[PBEsol] wz-Al0.75Sc0.25N:Ca,Hf with 8.33% Ca and 8.33% Hf as percentages of all cation sites, zero pressure, single Al28Sc12Hf4Ca4N48 SQS realization, uniform (no nucleation or domain walls) switching through the layered hexagonal structure (remark: the same calculation in r2SCAN+rVV10 missed its lab check; real films switch at far lower fields): intrinsic coercive field for forward switching, from the steepest slope of the energy path = 7.9 MV/cm, intrinsic E_c from the steepest slope of the path (backward) = 7.0 MV/cm
[r²SCAN+rVV10] vacancy-compensated In-doped Pca2₁ HfO2, In on 6.25% of cation sites and vacancies on 1.56% of O sites, (111) epitaxial film, biaxial strain of +2%, alloy modelled by one Hf30In2O63 SQS, spatially uniform switching via a tetragonal structure (remark: this method missed its lab check; the tetragonal structure is distorted; real films switch at far lower fields): intrinsic coercive field for forward switching, from the steepest slope of the energy path = 12.4 MV/cm, intrinsic E_c from the steepest slope of the path (backward) = 15.0 MV/cm
[r²SCAN+rVV10] Pca2₁ HfO2 with an uncompensated oxygen-vacancy concentration of 3.12% of the O sublattice, (111) orientation, +2% equibiaxial strain, Hf32O62 simulation cell, homogeneous P reversal via polar/spacer layer role exchange (remark: this method missed its lab check; another path to the same state is lower; real films switch at far lower fields): intrinsic coercive field for forward switching, from the steepest slope of the energy path = 16.1 MV/cm, intrinsic E_c from the steepest slope of the path (backward) = 13.2 MV/cm
[LDA] wz-GaN:Be,Sn with 12.5% Be and 12.5% Sn as percentages of all cation sites, zero pressure, single Ga36Be6Sn6N48 SQS realization, uniform (no nucleation or domain walls) switching through the layered hexagonal structure (remark: the same calculation in r2SCAN+rVV10 missed its lab check; real films switch at far lower fields): intrinsic coercive field for forward switching, from the steepest slope of the energy path = 33.1 MV/cm, intrinsic E_c from the steepest slope of the path (backward) = 33.2 MV/cm
[r2SCAN] vacancy-compensated Sc-doped Pca2₁ HfO2, Sc on 6.25% of cation sites and vacancies on 1.56% of O sites, (111) film with ε_xx = ε_yy = -3% in the film plane, one Hf30Sc2O63 SQS supercell, homogeneous reversal, former spacer layers carrying the polarization afterwards and former polar layers acting as spacers (remark: the same calculation in r2SCAN+rVV10 missed its lab check; real films switch at far lower fields): intrinsic coercive field for forward switching, from the steepest slope of the energy path = 13.5 MV/cm, intrinsic E_c from the steepest slope of the path (backward) = 9.8 MV/cm
[r²SCAN+rVV10] ZrO2 (polar orthorhombic, No. 29) doped with Ca and Mo on 6.25% and 6.25% of the cation sites respectively, zero external stress, one special quasi-random Zr28Ca2Mo2O64 cell, domain-wall-free switching with interchange of the spacer and polar layers (remark: this method missed its lab check; real films switch at far lower fields): intrinsic coercive field for forward switching, from the steepest slope of the energy path = 7.5 MV/cm, intrinsic E_c from the steepest slope of the path (backward) = 7.3 MV/cm
[r2SCAN] vacancy-compensated Mg-doped Pca2₁ HfO2, Mg on 6.25% of cation sites and vacancies on 3.12% of O sites, (111) epitaxial film, biaxial strain of -2%, alloy modelled by one Hf30Mg2O62 SQS, spatially uniform switching via a tetragonal structure (remark: the same calculation in r2SCAN+rVV10 missed its lab check; the tetragonal structure is distorted; real films switch at far lower fields): intrinsic coercive field for forward switching, from the steepest slope of the energy path = 12.1 MV/cm, intrinsic E_c from the steepest slope of the path (backward) = 11.6 MV/cm
[r²SCAN+rVV10] polar orthorhombic Pca21 phase of HfO2 with selenium on 3.12% of the anion sites, shift-across path via Pbcm (O crosses the cation planes), homogeneous reversal, Hf32O62Se2 cell, zero stress (remark: this method missed its lab check; real films switch at far lower fields): intrinsic coercive field for forward switching, from the steepest slope of the energy path = 13.0 MV/cm, intrinsic E_c from the steepest slope of the path (backward) = 12.9 MV/cm
[PBEsol] polar orthorhombic (Pca21) Hf0.5Zr0.5O2 with Ba on 6.25% of the cation sites and Ta on 12.5% of the cation sites, stress-free, one quasi-random Hf13Zr13Ta4Ba2O64 cell, uniform polarization reversal with the polar and spacer layers swapping roles (remark: the same calculation in r2SCAN+rVV10 missed its lab check; another path to the same state is lower; real films switch at far lower fields): intrinsic coercive field for forward switching, from the steepest slope of the energy path = 11.1 MV/cm, intrinsic E_c from the steepest slope of the path (backward) = 9.3 MV/cm
[LDA] polar orthorhombic (Pca21) ZrO2 with Ge on 6.25% of the cation sites and Ti on 6.25% of the cation sites, stress-free, one quasi-random Zr28Ge2Ti2O64 cell, uniform polarization reversal through the tetragonal structure (remark: the same calculation in r2SCAN+rVV10 missed its lab check; the polar phase is strongly distorted; real films switch at far lower fields): intrinsic coercive field for forward switching, from the steepest slope of the energy path = 11.0 MV/cm, intrinsic E_c from the steepest slope of the path (backward) = 9.3 MV/cm
[PBEsol] polar orthorhombic (Pca21) HfO2 with Sr on 3.12% of the cation sites, compensating vacancies on 1.56% of the O sites and uncompensated vacancies on 1.56% of the O sites, stress-free, one quasi-random Hf31SrO62 cell, uniform polarization reversal through the tetragonal structure (remark: the same calculation in r2SCAN+rVV10 missed its lab check; the tetragonal structure is distorted; real films switch at far lower fields): intrinsic coercive field for forward switching, from the steepest slope of the energy path = 16.2 MV/cm, intrinsic E_c from the steepest slope of the path (backward) = 12.5 MV/cm
[LDA] polar orthorhombic (Pca21) ZrO2 with Ce on 6.25% of the cation sites, (111) film at +1% biaxial strain, one quasi-random Zr30Ce2O64 cell, uniform polarization reversal with oxygen crossing the cation planes, through Pbcm (remark: the same calculation in r2SCAN+rVV10 missed its lab check; real films switch at far lower fields): intrinsic coercive field for forward switching, from the steepest slope of the energy path = 15.0 MV/cm, intrinsic E_c from the steepest slope of the path (backward) = 15.8 MV/cm
[PBEsol] wz-Al0.75Sc0.25N:Mg,Ti with 8.33% Mg and 8.33% Ti as percentages of all cation sites, zero pressure, single Al28Sc12Ti4Mg4N48 SQS realization, uniform (no nucleation or domain walls) switching through the layered hexagonal structure (remark: the same calculation in r2SCAN+rVV10 missed its lab check; real films switch at far lower fields): intrinsic coercive field for forward switching, from the steepest slope of the energy path = 6.1 MV/cm, intrinsic E_c from the steepest slope of the path (backward) = 5.1 MV/cm
[LDA] wz-AlN:Ga,La with 12.5% Ga and 12.5% La as percentages of all cation sites, zero pressure, single Al36Ga6La6N48 SQS realization, uniform (no nucleation or domain walls) switching through the layered hexagonal structure (remark: the same calculation in r2SCAN+rVV10 missed its lab check; real films switch at far lower fields): intrinsic coercive field for forward switching, from the steepest slope of the energy path = 28.9 MV/cm, intrinsic E_c from the steepest slope of the path (backward) = 29.0 MV/cm
[LDA] Al–Sc co-doped polar o-phase Hf0.5Zr0.5O2 (Pca2_1) with Al on 3.12% and Sc on 3.12% of cation sites, compensated by vacancies on 1.56% of O sites, zero pressure, single Hf15Zr15AlScO63 SQS realization, uniform (no nucleation or domain walls) switching via Pbcm with through-plane O displacement past the cations (remark: the same calculation in r2SCAN+rVV10 missed its lab check; real films switch at far lower fields): intrinsic coercive field for forward switching, from the steepest slope of the energy path = 14.6 MV/cm, intrinsic E_c from the steepest slope of the path (backward) = 14.6 MV/cm
[r2SCAN] wz-AlN:Mg,Ti with 8.33% Mg and 8.33% Ti as percentages of all cation sites, (0001)-oriented film at +2% epitaxial strain, biaxial, one Al40Mg4Ti4N48 special quasirandom structure, uniform switching through the hexagonal layered (h-BN-type) phase (remark: the same calculation in r2SCAN+rVV10 missed its lab check; real films switch at far lower fields): intrinsic coercive field for forward switching, from the steepest slope of the energy path = 21.3 MV/cm, intrinsic E_c from the steepest slope of the path (backward) = 20.2 MV/cm
[LDA] wz-AlN:Ca,Hf with 8.33% Ca and 8.33% Hf as percentages of all cation sites, (0001)-oriented film at +1% epitaxial strain, biaxial, one Al40Ca4Hf4N48 special quasirandom structure, uniform switching through the hexagonal layered (h-BN-type) phase (remark: the same calculation in r2SCAN+rVV10 missed its lab check; real films switch at far lower fields): intrinsic coercive field for forward switching, from the steepest slope of the energy path = 24.8 MV/cm, intrinsic E_c from the steepest slope of the path (backward) = 23.6 MV/cm
[PBEsol] vacancy-compensated Ba-doped Pca2₁ Hf0.5Zr0.5O2, Ba on 3.12% of cation sites and vacancies on 1.56% of O sites, (001) film with ε_xx = ε_yy = -1% in the film plane, one Zr16Hf15BaO63 SQS supercell, homogeneous reversal, former spacer layers carrying the polarization afterwards and former polar layers acting as spacers (remark: the same calculation in r2SCAN+rVV10 missed its lab check; real films switch at far lower fields): intrinsic coercive field for forward switching, from the steepest slope of the energy path = 12.5 MV/cm, intrinsic E_c from the steepest slope of the path (backward) = 10.2 MV/cm
[PBEsol] vacancy-compensated Lu-doped Pca2₁ ZrO2, Lu on 6.25% of cation sites and vacancies on 1.56% of O sites, (111) epitaxial film, biaxial strain of -2%, alloy modelled by one Zr30Lu2O63 SQS, spatially uniform switching via a tetragonal structure (remark: the same calculation in r2SCAN+rVV10 missed its lab check; probably an upper bound; real films switch at far lower fields): intrinsic coercive field for forward switching, from the steepest slope of the energy path = 7.2 MV/cm, intrinsic E_c from the steepest slope of the path (backward) = 6.4 MV/cm
[r²SCAN+rVV10] wz-GaN:Mg,Zr with 16.7% Mg and 16.7% Zr as percentages of all cation sites, (0001)-oriented film at +2% epitaxial strain, biaxial, one Ga32Mg8Zr8N48 special quasirandom structure, uniform switching through the hexagonal layered (h-BN-type) phase (remark: this method missed its lab check; real films switch at far lower fields): intrinsic coercive field for forward switching, from the steepest slope of the energy path = 20.8 MV/cm, intrinsic E_c from the steepest slope of the path (backward) = 20.7 MV/cm
[PBEsol] vacancy-compensated Y-doped Pca2₁ HfO2, Y on 6.25% of cation sites and vacancies on 1.56% of O sites, (111) film with ε_xx = ε_yy = -3% in the film plane, one Hf30Y2O63 SQS supercell, homogeneous reversal, former spacer layers carrying the polarization afterwards and former polar layers acting as spacers (remark: the same calculation in r2SCAN+rVV10 missed its lab check; real films switch at far lower fields): intrinsic coercive field for forward switching, from the steepest slope of the energy path = 8.9 MV/cm, intrinsic E_c from the steepest slope of the path (backward) = 7.8 MV/cm
[LDA] Hf0.5Zr0.5O2 (polar orthorhombic, No. 29) doped with Mg and Nb on 6.25% and 12.5% of the cation sites respectively, stress-free, single Hf13Zr13Nb4Mg2O64 special quasirandom structure, collective polarization reversal through the nonpolar tetragonal intermediate (remark: the same calculation in r2SCAN+rVV10 missed its lab check; the tetragonal structure is distorted; real films switch at far lower fields): intrinsic coercive field for forward switching, from the steepest slope of the energy path = 9.6 MV/cm, intrinsic E_c from the steepest slope of the path (backward) = 13.2 MV/cm
[r²SCAN+rVV10] wz-ZnO with Si and compensating vacancies on 2.08% and 2.08% of the cation lattice sites, respectively, zero pressure, single Zn46SiO48 SQS realization, uniform (no nucleation or domain walls) switching through the layered hexagonal structure (remark: this method missed its lab check; real films switch at far lower fields): intrinsic coercive field for forward switching, from the steepest slope of the energy path = 17.3 MV/cm, intrinsic E_c from the steepest slope of the path (backward) = 17.3 MV/cm
[r²SCAN+rVV10] wz-GaN:Ca,Nb with 16.7% Ca and 8.33% Nb as percentages of all cation sites, zero pressure, single Ga36Ca8Nb4N48 SQS realization, uniform (no nucleation or domain walls) switching through the layered hexagonal structure (remark: this method missed its lab check; real films switch at far lower fields): intrinsic coercive field for forward switching, from the steepest slope of the energy path = 32.9 MV/cm, intrinsic E_c from the steepest slope of the path (backward) = 30.3 MV/cm